{"formula": "YScInN3", "sg": "C2/m", "case": "C2/m order with 57% unlike pairs", "xc": "SevenNet-0 (machine-learned potential)", "average volume per atom [Å³ per atom]": 13}
{"formula": "KScHf2O6", "sg": "Amm2", "xc": "DFT-PBEsol", "directionally averaged hole effective mass (harmonic mean) [m_0]": 1.793}